Simulation summary

compound  case  theory  remark  result
NH3 binding to [In(NH3)2(H2O)4]³⁺ in water (giving [In(NH3)3(H2O)3]³⁺ + H2O)  -  PBE0-D3(BJ)/SMD//B3LYP-D4 with 12 explicit outer waters  the same calculation in ωB97M-V/SMD missed its lab check; the method's mean absolute error on like measurements is 2.2 log units  log10 of the association constant at 25 °C 4.1
the aqueous equilibrium [Zn(H2O)6]²⁺ + C3H6NO2⁻ ⇌ [Zn(C3H6NO2)(H2O)4]⁺ + 2 H2O  ligand, in any protonation state: β-alaninate  LC-ωPBE-D3(BJ)/SMD//B3LYP-D4 with no outer waters  the same calculation in ωB97M-V/SMD missed its lab check; the method's mean absolute error on like measurements is 8.8 log units  log10 of the association constant at 25 °C 14.0
aqueous equilibrium [Ce(H2O)8]³⁺ + HPO4²⁻ ⇌ [Ce(HPO4)(H2O)8]⁺  ligand, in any protonation state: phosphate  ωB97M-V/SMD//B3LYP-D4 with 12 explicit outer waters  this method missed its lab check; the method's mean absolute error on like measurements is 1.8 log units  log10 of the association constant at 25 °C 5.6; standard Gibbs free energy of reaction at 25 °C -32.2 kJ/mol
the aqueous equilibrium [Fe(H2O)6]³⁺ + C2H4NO2⁻ ⇌ [Fe(C2H5NO2)(OH)(H2O)4]²⁺ + H2O  ligand, in any protonation state: glycinate  ωB97M-V/C-PCM//B3LYP-D4 with no outer waters  the same calculation in ωB97M-V/SMD missed its lab check  log10 of the association constant at 25 °C 36.0
formation of the neutral aqueous complex [PdCl2(H2O)2] from [PdCl(H2O)3]⁺ and Cl⁻ with release of H2O  -  LC-ωPBE-D3(BJ)/SMD//B3LYP-D4 with no outer waters  the same calculation in ωB97M-V/SMD missed its lab check; the method's mean absolute error on like measurements is 8.8 log units  log10 of the association constant at 25 °C 13.9
reaction [LaF(H2O)8]²⁺ + F⁻ ⇌ [LaF2(H2O)6]⁺ + 2 H2O in aqueous solution  -  ωB97M-V/SMD//B3LYP-D4 with 12 explicit outer waters  this method missed its lab check; the method's mean absolute error on like measurements is 1.8 log units  log10 of the association constant at 25 °C 0.2; standard Gibbs free energy of reaction at 25 °C -1.1 kJ/mol
conversion of [Ni(HO2)2(H2O)4] to [Ni(HO2)3(H2O)3]⁻ in water by uptake of one HO2⁻ anion and loss of H2O  ligand, in any protonation state: peroxide  ωB97M-V/SMD//B3LYP-D4 with no outer waters  this method missed its lab check; the method's mean absolute error on like measurements is 8.1 log units  log10 of the association constant at 25 °C 8.2; standard Gibbs free energy of reaction at 25 °C -46.8 kJ/mol
formation of the neutral aqueous complex [CoF2(H2O)4] from [CoF(H2O)5]⁺ and F⁻ with release of H2O  -  ωB97M-V/C-PCM//B3LYP-D4 with no outer waters  the same calculation in ωB97M-V/SMD missed its lab check  log10 of the association constant at 25 °C 11.3
the aqueous equilibrium [Zn(H2O)6]²⁺ + NO3⁻ ⇌ [Zn(NO3)(H2O)5]⁺ + H2O  ligand, in any protonation state: nitrate  r²SCAN-D4/SMD//B3LYP-D4 with no outer waters  the same calculation in ωB97M-V/SMD missed its lab check; the method's mean absolute error on like measurements is 8.8 log units  log10 of the association constant at 25 °C 0.9
reaction [Y(H2O)8]³⁺ + HO2⁻ ⇌ [Y(HO2)(H2O)6]²⁺ + 2 H2O in aqueous solution  ligand, in any protonation state: peroxide  ωB97M-V/C-PCM//B3LYP-D4 with no outer waters  the same calculation in ωB97M-V/SMD missed its lab check  log10 of the association constant at 25 °C 21.9
C7H6N2 binding to [Ru(H2O)6]³⁺ in water (giving [Ru(C7H6N2)(H2O)5]³⁺ + H2O)  ligand, in any protonation state: benzimidazole  ωB97M-V/SMD//B3LYP-D4 with no outer waters  this method missed its lab check; the method's mean absolute error on like measurements is 8.1 log units  log10 of the association constant at 25 °C 10.7; standard Gibbs free energy of reaction at 25 °C -61.4 kJ/mol
complexation reaction [CoF2(H2O)4] + F⁻ ⇌ [CoF3(H2O)3]⁻ + H2O in aqueous solution  -  ωB97M-V/SMD//B3LYP-D4 with 12 explicit outer waters  this method missed its lab check; the method's mean absolute error on like measurements is 1.8 log units  log10 of the association constant at 25 °C 2.4; standard Gibbs free energy of reaction at 25 °C -13.6 kJ/mol